CaBi6V4O20 (P-1, #2), interstitial hydrogen atom (H_i) | r²SCAN with HSE06 band edges | transition level above valence band (+1/0): 2.90 eV | transition level below conduction band (+1/0): 1.08 eV
TeSe2 (R-3m), Br on Se's site | r²SCAN+rVV10 with HSE06 band edges | transition level above valence band (+1/0): 0.41 eV | transition level below conduction band (+1/0): 0.00 eV